Within HISS, an O vacancy with 2 N replacing 2 neighboring O near the a-SiO2/a-InGaZnO4 interface (model 2) (6.6 Å into the a-InGaZnO4 from interface 1) (remark: one site in one model; a metastable level in HSE06; the glass itself may hold the carrier; involves a charge at which two N have bonded as N2 or its anion; includes a wider rearrangement of the stack; an unsure charge correction; the same calculation in HSE06 missed its lab check) is found to have an ε(+5/+4) − E_VBM, a-InGaZnO4 of 2.80 eV and an ε(+4/+3) − E_VBM, a-InGaZnO4 of 3.02 eV.